Simulation summary

| crystal | symmetry | case | functional | remark | result |
|---|---|---|---|---|---|
| ε-TaN | P$\bar{6}$2m, #189 | under biaxial strain of +1.6% in the (0001) plane, other dimensions fixed | PET-OMat-S (machine-learned potential) | - | frequency of the lowest Γ-point optical mode (negative values denote imaginary frequencies) 150.1 cm⁻¹ |
| BaMn$_{2}$Sb$_{2}$ | I4/mmm, #139 | uniaxial ε_[100] = +3%, ε$_{⊥}$ = 0 | MACE-MPA-0 (machine-learned potential) | not the ground state | frequency of the lowest Γ-point optical mode (negative values denote imaginary frequencies) 46.25 cm⁻¹ |
| BaBiPO$_{6}$ | P312, #149 | - | r2SCAN+D3(BJ) | - | frequency of the lowest Γ-point optical mode (negative values denote imaginary frequencies) 95.98 cm⁻¹; average ε$_{∞}$ 3.943; directionally averaged long-wavelength refractive index 1.986; double refraction (n$_{e}$ − n$_{o}$) -0.338 |
| HgZrPd | P4/nmm, #129 | - | SevenNet-l3i5 (machine-learned potential) | - | frequency of the lowest Γ-point optical mode (negative values denote imaginary frequencies) 46.73 cm⁻¹ |
| CrMoPt$_{8}$ | P4/m, #83 | - | DFT (r2SCAN) | - | frequency of the lowest Γ-point optical mode (negative values denote imaginary frequencies) 80.92 cm⁻¹ |
| CuSnF6 | P-1 | -1.5% uniaxial strain along [010] | hybrid DFT (HSE06) | - | frequency of the lowest Γ-point optical mode (negative values denote imaginary frequencies) 83.94 cm⁻¹ |
| WCo2Ni | I4/mmm | - | vdW-DF2 | - | frequency of the lowest Γ-point optical mode (negative values denote imaginary frequencies) 138.6 cm⁻¹ |
| BaLaPt$_{2}$Zn$_{2}$ | P$\bar{3}$m1, #164 | - | DFT (r2SCAN) | - | frequency of the lowest Γ-point optical mode (negative values denote imaginary frequencies) 54.96 cm⁻¹ |
| Ga$_{2}$AlBP$_{4}$ | R3m, #160 | biaxial ε$_{∥}$ = -1.5%, (11$\bar{2}$0) plane | DFT-PBEsol | - | frequency of the lowest Γ-point optical mode (negative values denote imaginary frequencies) 66.27 cm⁻¹ |
| Cu2Sc2STe3 | C2 | - | DFT-PBEsol | - | frequency of the lowest Γ-point optical mode (negative values denote imaginary frequencies) 68.07 cm⁻¹ |
| Ba$_{3}$Sc$_{2}$Cu$_{2}$O$_{5}$Se$_{2}$ | I4/mmm, #139 | - | DFT-PBEsol | - | frequency of the lowest Γ-point optical mode (negative values denote imaginary frequencies) 16.75 cm⁻¹; average ε$_{∞}$ 6.426; directionally averaged long-wavelength refractive index 2.535 |
| Rb$_{3}$K$_{3}$OSe$_{2}$ | Fmm2, #42 | - | DFT-PBEsol | - | frequency of the lowest Γ-point optical mode (negative values denote imaginary frequencies) -32.96 cm⁻¹; average ε$_{∞}$ 4.239; directionally averaged long-wavelength refractive index 2.059 |